{"formula": "cubic Laves phase Pt2La", "xc": "DFT (r2SCAN)", "ρ_calc [g cm⁻³]": 14.68, "ΔE vs. competing phases [meV per atom]": 10, "cohesive energy E_c [eV atom⁻¹]": 6.25, "electronic DOS g(E_F) [per eV per atom]": 0.30}
{"formula": "Au6W7Ta8", "sg": "Fmmm", "xc": "DFT (r2SCAN)", "ρ_calc [g cm⁻³]": 18.30, "ΔE vs. competing phases [meV per atom]": 30, "cohesive energy E_c [eV atom⁻¹]": 6.75, "electronic DOS g(E_F) [per eV per atom]": 0.46}
{"formula": "Mg15Te4Se11", "sg": "P21", "xc": "DFT (r2SCAN)", "ρ_calc [g cm⁻³]": 3.43, "ΔE vs. competing phases [meV per atom]": 9, "cohesive energy E_c [eV atom⁻¹]": 3.44}
{"formula": "Pt11Ni13", "sg": "P-3m1", "xc": "DFT (r2SCAN)", "ρ_calc [g cm⁻³]": 15.28, "ΔE vs. competing phases [meV per atom]": 34, "cohesive energy E_c [eV atom⁻¹]": 5.21, "electronic DOS g(E_F) [per eV per atom]": 0.65}
{"formula": "Sc2CdO4", "sg": "Cmcm", "xc": "DFT (r2SCAN)", "ρ_calc [g cm⁻³]": 5.39, "ΔE vs. competing phases [meV per atom]": 64, "cohesive energy E_c [eV atom⁻¹]": 5.96}
{"formula": "yttrium oxyiodide", "sg": "P4/nmm", "xc": "DFT (r2SCAN)", "ρ_calc [g cm⁻³]": 5.21, "ΔE vs. competing phases [meV per atom]": -107, "cohesive energy E_c [eV atom⁻¹]": 5.75}
{"formula": "Pt2Rh", "sg": "I4/mmm", "xc": "r2SCAN+rVV10", "ρ_calc [g cm⁻³]": 18.51, "ΔE vs. competing phases [meV per atom]": -3, "cohesive energy E_c [eV atom⁻¹]": 6.05, "electronic DOS g(E_F) [per eV per atom]": 1.07}
{"formula": "SnNaP", "sg": "P3m1", "xc": "r2SCAN+rVV10", "ρ_calc [g cm⁻³]": 3.77, "ΔE vs. competing phases [meV per atom]": 8, "cohesive energy E_c [eV atom⁻¹]": 3.10}